Calculated properties

NiAs-type AlP [P63/mmc], Cu substituting for Al, 1 in 18 by hybrid DFT (HSE06) => density of states within about 0.4 eV of the Fermi level 0.165 states/eV per atom
1T-TiSe₂ [P3̄m1, #164], Au substitutional on Ti, 1 in 9 by rev-vdW-DF2 => density of states within about 0.4 eV of the Fermi level 0.432 states/eV per atom